First-principles data

crystal; space group; case; method; long-wavelength refractive index (IPA); independent-particle birefringence Δn in the long-wavelength limit
Lu3GaO6; Cmc21; gap: HSE06, wavelength: 589, thickness: 500; r2SCAN with independent particles and HSE06's gap, at long wavelengths; 1.94; 0.034
FeS2O6F2; C2, No. 5; gap: HSE06, wavelength: 589, thickness: 500; r2SCAN+U with independent particles and HSE06's gap, at long wavelengths; 1.56; 0.044
BeSiO3; Aem2, No. 39; gap: G0W0, wavelength: 160, thickness: 500; r2SCAN with independent particles and G0W0's gap, at long wavelengths; 1.52; 0.012
BiAgSeCl2; Cmcm, No. 63; gap: HSE06, wavelength: 589, thickness: 500; r2SCAN+rVV10 with independent particles and HSE06's gap, at long wavelengths; 2.60; 0.186
SnHfSeS2; Pnma, No. 62; gap: HSE06, wavelength: 589, thickness: 500; r2SCAN+rVV10 with independent particles and HSE06's gap, at long wavelengths; 2.96; 0.120
FeThLiH5; Imm2, No. 44; gap: HSE06, wavelength: 589, thickness: 500; r2SCAN with independent particles and HSE06's gap, at long wavelengths; 3.02; 0.411
CaGe2Cl4; P-3m1, No. 164; gap: HSE06, wavelength: 589, thickness: 500; r2SCAN+rVV10 with independent particles and HSE06's gap, at long wavelengths; 2.27; 0.482
Cs3PO3S; P21/m; gap: HSE06, wavelength: 589, thickness: 500; r2SCAN with independent particles and HSE06's gap, at long wavelengths; 1.75; 0.056
VCrO4; I4_1md, No. 109; gap: HSE06, wavelength: 589, thickness: 500; r2SCAN+U with independent particles and HSE06's gap, at long wavelengths; 3.05; 0.264
double perovskite CuBiCs2Cl6; Fm-3m, No. 225; gap: HSE06, wavelength: 589, thickness: 500; r2SCAN+rVV10 with independent particles and HSE06's gap, at long wavelengths; 2.12; 0.000
AlLiSeBr2; Cc, No. 9; gap: HSE06, wavelength: 589, thickness: 500; r2SCAN with independent particles and HSE06's gap, at long wavelengths; 1.89; 0.066
Si6C8N3F15; P3, No. 143; gap: own, wavelength: 589, thickness: 500; r2SCAN+rVV10 with independent particles and r2SCAN+rVV10's gap, at long wavelengths; 3.65; 2.823